{"compound": "TiO2:Y,P (α-PbO2 type, 1 Y_Ti + 1 P_Ti per 8 f.u.)", "system": "lowest arrangement found, stress-free", "method": "PBEsol", "remark": "the same calculation in r2SCAN+rVV10 missed its lab check; the α-PbO2-type cell is partly reconstructed; these methods wrongly put other TiO2 phases below rutile; the α-PbO2-type cell's phonons weren't tested", "energy relative to rutile [meV per formula unit]": -52.6}
{"compound": "zincite (ZnO)", "system": "vacancy–F defect pair (Vac_Zn–F_O), charge -1, atom: F with 3 Zn at 2.04 to 2.05 Å, part of the defect", "method": "r2SCAN", "ground-state q_Bader(F) [e]": -0.78}
{"compound": "α-cristobalite SiO2(101) surface with a single-silanol density of 4.9 nm⁻²", "system": "reaction O-MoCl4* + H2 → O-MoHCl3* + HCl (co-reactant's ligand exchange; following O-H* + MoCl5 → O-MoCl4* + HCl; the grafted Mo is bonded to one O of the surface), 1.63 nm² cell", "method": "rev-vdW-DF2//r2SCAN+rVV10", "remark": "not checked against measurements", "adsorption energy before reaction (negative if bound) [eV]": -0.08, "E(separated products) − E(separated reactants) [eV]": 0.95, "energy change from separated reactants to products still adsorbed on the surface [eV]": 0.68, "desorption energy of the volatile product [eV]": 0.27}
{"compound": "otherwise clean pseudomorphic Si0.5Ge0.5(001)-2×1 on Si (−2.0% in-plane strain)", "system": "reaction BH2* → BH* + H* (decomposition of an adsorbed fragment; the group's H moves to a surface Si atom that is three or more bonds from its site, and its B atom bonds to a surface Si atom that is two bonds from its site) at the two atoms of one dimer (Si-BH2 and Si-H), 2.36 nm² cell", "method": "r2SCAN+rVV10", "remark": "one random arrangement of the alloy; the surface rearranged as it relaxed", "d(H–Si) at the TS (bond formed) [Å]": 1.70, "d(B–Si) at the TS (bond formed) [Å]": 3.60, "transition-state interatomic distance of the B–H bond broken in the reaction [Å]": 1.93, "lower bound on the imaginary vibrational wavenumber of the transition state [cm^-1]": 831}